Calculated properties

[r²SCAN] baddeleyite-type HfO2, As substitutional on O (As_O), oxygen site having 3 hafnium neighbours, mean distance 2.08 Å, excess of spin-up over spin-down worth 0 μB at charge +7 and 1 μB at charge +6 (remark: it has rearranged away from the named sites; one charge is never the lowest (negative U); an unsure charge correction; the carrier changes its orbital on the way; the host also self-traps holes; such barriers missed their lab check, and real ones can be far lower): classical hole capture barrier at charge +6 from the configuration coordinate diagram = 0.13 eV, Marcus barrier for hole capture in charge state +6 = 0.09 eV